Computed values

- NiAl4 (I4/m), -2.4% biaxial strain in the (001) plane: LDA D(E) averaged from about 0.2 eV below to about 0.2 eV above EF 0.411 states/eV per atom
- Ge2 Nb1 Si2 W1 (C2/m), pressurized to 2.5 GPa: v2-sregTM D(E) averaged from about 0.2 eV below to about 0.2 eV above EF 0.254 states/eV per atom
- corundum-type vanadium trioxide (R-3c), +1.12% shear deformation between [0001] and [11-20]: PBEsol D(E) averaged from about 0.2 eV below to about 0.2 eV above EF 0.306 states/eV per atom, DOS spin polarization near EF 23.02 %, largest atomic spin magnetic moment 1.018 Bohr magnetons; vs experiment: unstrained V2O3 (R-3c): ordered moment = 1.2 μB (for V)
- Hf1 Sn1 Ta1 Te6 (P3m1), +2% strain applied along the [11-20] axis: rev-vdW-DF2 D(E) averaged from about 0.2 eV below to about 0.2 eV above EF 0.588 states/eV per atom, energy relative to the unstrained structure 2.086 meV/atom, applied uniaxial stress (σ > 0 for tension) 1.124 GPa
- P2 Sc1 Ta1 (P4/mmm): r2SCAN D(E) averaged from about 0.2 eV below to about 0.2 eV above EF 0.475 states/eV per atom, ⟨vF⟩ 7.111 10⁵ m/s
- Co4 In1 Pt1 (P-6m2): r2SCAN D(E) averaged from about 0.2 eV below to about 0.2 eV above EF 1.270 states/eV per atom, DOS spin polarization near EF -75.69 %, largest atomic spin magnetic moment 1.947 Bohr magnetons
- Sc4 Se1 Te2 (R-3m), +0.5% (11-20) biaxial strain: PBEsol D(E) averaged from about 0.2 eV below to about 0.2 eV above EF 1.042 states/eV per atom, energy relative to the unstrained structure 0.464 meV/atom, mean biaxial stress (tension positive) 0.673 GPa
- Al2 Ru3 Si1 (Cmmm), under biaxial strain of +4.5% in the (100) plane, other dimensions fixed: r²SCAN+rVV10 D(E) averaged from about 0.2 eV below to about 0.2 eV above EF 0.620 states/eV per atom